{"compound": "non-crystalline Al2O3 with 7.2 surface OH groups per square nanometer", "system": "reaction O-[C4H12NSi]* + MoO2Br2 → O-MoOBr2(O[C4H12NSi])* at a full inhibitor layer of bis(dimethylamino)dimethylsilane (bound by SiMe2(NMe2)2 + H* → SiC4H12N* + C2H7N; 1.8 per nm²), 1.11 nm² periodic slab, gas held at 10 Pa", "method": "transition-state theory on optB88-vdW//r2SCAN+rVV10", "remark": "not checked against measurements; from a constrained structure, not a true saddle; one patch of a glass that a learned potential made; the product can fall back, so it assumes a further step that takes 1 s; the slab has a lower form; with estimated vibrations", "log10 of the net turnover frequency in s⁻¹ at 250 °C, neglecting competing reactions": -11.5, "log10 of the net turnover frequency in s⁻¹ at 400 °C, neglecting competing reactions": -9.1, "log10 of the net turnover frequency in s⁻¹ at 550 °C, neglecting competing reactions": -8.8}
{"compound": "gas-phase electron–InH(OH)2 collision process yielding the In(OH)2⁺ fragment ion, a neutral H atom and 2 free electrons", "method": "B2GP-PLYP-D3(BJ)//ωB97X-D3(BJ)", "remark": "not checked against measurements", "0 K thermochemical threshold energy [eV]": 10.51}